Formula  Space group  Theory  Average Bader charge of Ca [e]  Average Bader charge of B [e]  Average Bader charge of N [e]
Ca8B3N8  C2/m, #12  r2SCAN meta-GGA  1.40  2.06  -2.18